RPA@PBEsol predicts that cubic MoRu (space group #221) (remark: doubtful: it includes the strain energy of another functional's geometry) has a ΔHf of 0.32 eV atom⁻¹.